First-principles data

Within LC-ωPBE-D3(BJ)/SMD//B3LYP-D4 with no outer waters, the aqueous conversion of [Hg(C2H7NO)(H2O)3]²⁺ (roughly trigonal bipyramidal, singlet, ligand bound by 1 alcohol OH and 1 amine N, protonated at coordinated alcohol O) to [Hg(C2H7NO)(H2O)4]²⁺ (square pyramidal, singlet, ligand bound by 1 amine N, protonated at alcohol O) (balanced by liquid water; ligand, in any protonation state: ethanolamine) (remark: not checked against measurements) is found to have a standard Gibbs free energy change at 25 °C of 14.8 kJ mol⁻¹.
the aqueous conversion of [La(C2H4NO2)(H2O)8]²⁺ (tricapped trigonal prismatic, singlet, ligand bound by 1 carboxyl O) to [La(C2H4NO2)(H2O)6]²⁺ (dodecahedral, singlet, ligand bound by 1 amine N and 1 carboxyl O) (balanced by liquid water; ligand, in any protonation state: glycinate) was studied in LC-ωPBE-D3(BJ)/SMD//B3LYP-D4 with no outer waters (remark: not checked against measurements), where its standard Gibbs free energy change at 25 °C equals -19.4 kJ mol⁻¹.
Within r2SCAN-D4/SMD//B3LYP-D4 with no outer waters, the aqueous conversion of [Hf(HPO4)(OH)4(H2O)]²⁻ (octahedral, singlet, ligand bound by 1 phosphoryl O, protonated at phosphoryl O) to [Hf(H2PO4)(OH)5]²⁻ (octahedral, singlet, ligand bound by 1 phosphoryl O, protonated at phosphoryl O ×2) (balanced by liquid water; ligand, in any protonation state: phosphate) (remark: not checked against measurements) is found to have a standard Gibbs free energy change at 25 °C of 7.6 kJ mol⁻¹.
the aqueous conversion of [Si(C7H5O3)(OH)3] (tetrahedral, singlet, ligand bound by 1 carboxyl O, protonated at phenolic O) to [Si(C7H4O3)(OH)2] (tetrahedral, singlet, ligand bound by 1 carboxyl O and 1 phenolic O) (balanced by liquid water; ligand, in any protonation state: salicylate) was studied in ωB97M-V/SMD//B3LYP-D4 with no outer waters (remark: not checked against measurements), where its standard Gibbs free energy change at 25 °C equals 9.0 kJ mol⁻¹.
Within LC-ωPBE-D3(BJ)/SMD//B3LYP-D4 with no outer waters, the aqueous conversion of [Ge(HPO4)(OH)3]⁻ (tetrahedral, singlet, ligand bound by 1 phosphoryl O, protonated at phosphoryl O) to [Ge(H2PO4)(OH)4(H2O)]⁻ (octahedral, singlet, ligand bound by 1 phosphoryl O, protonated at phosphoryl O ×2) (balanced by liquid water; ligand, in any protonation state: phosphate) (remark: not checked against measurements) is found to have a standard Gibbs free energy change at 25 °C of 40.3 kJ mol⁻¹.
the aqueous conversion of [Cd(CH2N5)(H2O)5]⁺ (distorted octahedral, singlet, ligand bound by 1 ring N) to [Cd(CH2N5)(H2O)4]⁺ (square pyramidal, singlet, ligand bound by 1 ring N) (balanced by liquid water; ligand, in any protonation state: 5-aminotetrazolate) was studied in ωB97M-V/SMD//B3LYP-D4 with no outer waters (remark: not checked against measurements), where its standard Gibbs free energy change at 25 °C equals 7.1 kJ mol⁻¹.
the aqueous conversion of [Mn(NH3)2(OH)(H2O)2]⁺ (trigonal bipyramidal, sextet) to [Mn(NH3)2(OH)(H2O)]⁺ (tetrahedral, sextet) (balanced by liquid water) was studied in r2SCAN-D4/SMD//B3LYP-D4 with no outer waters (remark: not checked against measurements), where its standard Gibbs free energy change at 25 °C equals -3.1 kJ mol⁻¹.
the aqueous conversion of [AlF3(OH)]⁻ (tetrahedral, singlet) to [AlF3(OH)(H2O)]⁻ (trigonal bipyramidal, singlet) (balanced by liquid water) was studied in ωB97M-V/SMD//B3LYP-D4 with no outer waters (remark: not checked against measurements), where its standard Gibbs free energy change at 25 °C equals 25.3 kJ mol⁻¹.
Within LC-ωPBE-D3(BJ)/SMD//B3LYP-D4 with no outer waters, the aqueous conversion of [MoF(OH)4(H2O)]⁻ (distorted octahedral, triplet) to [MoF(OH)4]⁻ (trigonal bipyramidal, triplet) (balanced by liquid water) (remark: not checked against measurements) is found to have a standard Gibbs free energy change at 25 °C of -15.1 kJ mol⁻¹.
Within PBE0-D3(BJ)/SMD//B3LYP-D4 with no outer waters, the aqueous conversion of [Ce(SO4)(H2O)7]⁺ (dodecahedral, doublet, ligand bound by 1 sulfuryl O) to [Ce(SO4)(H2O)7]⁺ (capped square antiprismatic, doublet, ligand bound by 2 sulfuryl O) (ligand, in any protonation state: sulfate) (remark: not checked against measurements) is found to have a standard Gibbs free energy change at 25 °C of 8.7 kJ mol⁻¹.
the aqueous conversion of [WO2(C3H2O4)(OH)(H2O)]⁻ (distorted octahedral, singlet, ligand bound by 2 carboxyl O) to [WO2(C3H2O4)(OH)]⁻ (trigonal bipyramidal, singlet, ligand bound by 2 carboxyl O) (balanced by liquid water; ligand, in any protonation state: malonate) was studied in r2SCAN-D4/SMD//B3LYP-D4 with no outer waters (remark: not checked against measurements), where its standard Gibbs free energy change at 25 °C equals 8.2 kJ mol⁻¹.
Within ωB97M-V/SMD//B3LYP-D4 with 12 explicit outer waters and a learned potential's vibrations, the aqueous conversion of [MoO(NH3)(OH)3(H2O)] (octahedral, doublet) to [MoO(NH3)(OH)3] (square pyramidal, doublet) (balanced by liquid water) (remark: not checked against measurements; unsure by about 10 kJ/mol) is found to have a standard Gibbs free energy change at 25 °C of 16.0 kJ mol⁻¹.
the aqueous conversion of [Zr(OH)2(H2O)6]²⁺ (dodecahedral, singlet) to [Zr(OH)2(H2O)5]²⁺ (capped trigonal prismatic, singlet) (balanced by liquid water) was studied in ωB97M-V/SMD//B3LYP-D4 with 12 explicit outer waters and a learned potential's vibrations (remark: not checked against measurements; unsure by about 10 kJ/mol), where its standard Gibbs free energy change at 25 °C equals 5.0 kJ mol⁻¹.
the aqueous conversion of [Cu(C6H6O7)(H2O)3] (octahedral, doublet, ligand bound by 1 alcohol OH and 2 carboxyl O, protonated at carboxyl O and coordinated alcohol O) to [Cu(C6H6O7)(H2O)2] (square pyramidal, doublet, ligand bound by 1 alcohol OH and 2 carboxyl O, protonated at carboxyl O and coordinated alcohol O) (balanced by liquid water; ligand, in any protonation state: citrate) was studied in LC-ωPBE-D3(BJ)/SMD//B3LYP-D4 with no outer waters (remark: not checked against measurements), where its standard Gibbs free energy change at 25 °C equals -8.5 kJ mol⁻¹.
Within LC-ωPBE-D3(BJ)/SMD//B3LYP-D4 with no outer waters, the aqueous conversion of [Y(NH3)(OH)(H2O)6]²⁺ (dodecahedral, singlet) to [Y(NH3)(OH)(H2O)4]²⁺ (octahedral, singlet) (balanced by liquid water) (remark: not checked against measurements) is found to have a standard Gibbs free energy change at 25 °C of -6.1 kJ mol⁻¹.
Within ωB97M-V/SMD//B3LYP-D4 with no outer waters, the aqueous conversion of [Mn(C2H8N2)(H2O)4]²⁺ (octahedral, sextet, ligand bound by 2 amine N) to [Mn(C2H8N2)(H2O)3]²⁺ (trigonal bipyramidal, sextet, ligand bound by 2 amine N) (balanced by liquid water; ligand, in any protonation state: ethylenediamine) (remark: not checked against measurements) is found to have a standard Gibbs free energy change at 25 °C of 15.8 kJ mol⁻¹.
the aqueous conversion of [Sr(H2O)9]²⁺ (tricapped trigonal prismatic, singlet) to [Sr(H2O)8]²⁺ (square antiprismatic, singlet) (balanced by liquid water) was studied in LC-ωPBE-D3(BJ)/SMD//B3LYP-D4 with no outer waters (remark: not checked against measurements), where its standard Gibbs free energy change at 25 °C equals -4.3 kJ mol⁻¹.
the aqueous conversion of [Ce(H2PO4)(H2O)8]³⁺ (tricapped trigonal prismatic, singlet, ligand bound by 1 phosphoryl O, protonated at phosphoryl O ×2) to [Ce(H2PO4)(H2O)7]³⁺ (square antiprismatic, singlet, ligand bound by 1 phosphoryl O, protonated at phosphoryl O ×2) (balanced by liquid water; ligand, in any protonation state: phosphate) was studied in LC-ωPBE-D3(BJ)/SMD//B3LYP-D4 with no outer waters (remark: not checked against measurements), where its standard Gibbs free energy change at 25 °C equals -11.4 kJ mol⁻¹.
the aqueous conversion of [Sb(H2SiO4)(OH)2(H2O)]⁻ (seesaw, singlet, ligand bound by 1 O, protonated at O ×2) to [Sb(H3SiO4)(OH)3]⁻ (seesaw, singlet, ligand bound by 1 O, protonated at O ×3) (balanced by liquid water; ligand, in any protonation state: silicate) was studied in r2SCAN-D4/SMD//B3LYP-D4 with no outer waters (remark: not checked against measurements), where its standard Gibbs free energy change at 25 °C equals -7.8 kJ mol⁻¹.
the aqueous conversion of [Ge(C3H4O3)(OH)2(H2O)] (trigonal bipyramidal, singlet, ligand bound by 1 alcohol O and 1 carboxyl O) to [Ge(C3H4O3)(OH)2] (tetrahedral, singlet, ligand bound by 1 alcohol O and 1 carboxyl O) (balanced by liquid water; ligand, in any protonation state: L-lactate) was studied in PBE0-D3(BJ)/SMD//B3LYP-D4 with no outer waters (remark: not checked against measurements), where its standard Gibbs free energy change at 25 °C equals 6.9 kJ mol⁻¹.
the aqueous conversion of [Fe(C3H4N2)(H2O)5]²⁺ (octahedral, quintet, ligand bound by 1 ring N, protonated at ring N) to [Fe(C3H4N2)(H2O)6]²⁺ (pentagonal bipyramidal, quintet, ligand bound by 1 ring N, protonated at ring N) (balanced by liquid water; ligand, in any protonation state: imidazole) was studied in LC-ωPBE-D3(BJ)/SMD//B3LYP-D4 with no outer waters (remark: not checked against measurements), where its standard Gibbs free energy change at 25 °C equals 37.2 kJ mol⁻¹.
the aqueous conversion of [Zn(C6H4N3)(H2O)5]⁺ (octahedral, singlet, ligand bound by 1 ring N) to [Zn(C6H5N3)(OH)(H2O)3]⁺ (trigonal bipyramidal, singlet, ligand bound by 1 ring N, protonated at ring N) (balanced by liquid water; ligand, in any protonation state: benzotriazole) was studied in r2SCAN-D4/SMD//B3LYP-D4 with no outer waters (remark: not checked against measurements), where its standard Gibbs free energy change at 25 °C equals 18.0 kJ mol⁻¹.
Within PBE0-D3(BJ)/SMD//B3LYP-D4 with no outer waters, the aqueous conversion of [Ba(H2PO4)(H2O)8]⁺ (tricapped trigonal prismatic, singlet, ligand bound by 1 phosphoryl O, protonated at phosphoryl O ×2) to [Ba(H2PO4)(H2O)7]⁺ (square antiprismatic, singlet, ligand bound by 1 phosphoryl O, protonated at phosphoryl O ×2) (balanced by liquid water; ligand, in any protonation state: phosphate) (remark: not checked against measurements) is found to have a standard Gibbs free energy change at 25 °C of -8.6 kJ mol⁻¹.
Within PBE0-D3(BJ)/SMD//B3LYP-D4 with no outer waters, the aqueous conversion of [Al(HCO3)(OH)(H2O)4]⁺ (octahedral, singlet, ligand bound by 1 O, protonated at O) to [Al(CO3)(H2O)4]⁺ (octahedral, singlet, ligand bound by 2 O) (balanced by liquid water; ligand, in any protonation state: carbonate) (remark: not checked against measurements) is found to have a standard Gibbs free energy change at 25 °C of 14.0 kJ mol⁻¹.